orthorhombic BeSi4O9 in Ccc2, No. 37 by r2SCAN -> E_form -3.0 eV/atom
triclinic Ba7Ca8Ni(O2)16 in P1, No. 1 by PBE0 -> E_form -1.8 eV/atom
Hg2Br3F in C2/m by r2SCAN+rVV10 -> bulk modulus B_0 10 GPa
triclinic Na4Mg4RuBi3 in P-1, No. 2 by r2SCAN -> G 14 GPa, modulus of elasticity in tension 36 GPa
orthorhombic CsAlO(TeO3) in Pnma, No. 62 by r2SCAN -> E_form -2.1 eV/atom
defect chalcopyrite cobalt thiogallate by r2SCAN -> net magnetic moment μ 0.0 μB/atom
CrVO5 in P21/m by r2SCAN+U+rVV10 -> density ρ 3.95 g/cm³, decomposition energy (negative if stable) 88 meV atom⁻¹
trigonal Ca3Th3F16 (02-21) in P321, No. 150 by r2SCAN+rVV10 (remark: may be polar) -> specific surface energy 0.8 J/m2